First-principles data

r2SCAN+rVV10 on r2SCAN geometries gives cleavage through a sheet of interstitial H in the (111) plane of Al [Fm-3m] (29.04 H per nm² or 2 per primitive cell of the plane, neutral cell, cut between atomic planes 2.30 Å apart) (remark: not checked against measurements; the guests by themselves already part the crystal) a relaxed work of separation (both faces together) of -0.147 J/m².

HSE06 (relaxed in HSE06) gives one added water molecule (whole or as two hydroxyls) in amorphous Ga2O3 (at a site beside a void where it rests at charge 0 as two hydroxyls, with O bonded to Ga at 1.90 Å, Ga at 1.97 Å, and O bonded to Ga at 1.91 Å, Ga at 2.02 Å, Fermi level at the conduction band minimum, against water vapour) (remark: a learned potential made the glass; not checked against measurements, and a related check on crystals missed; without dispersion; one site in one model) a formation energy (charge 0) of -0.47 eV.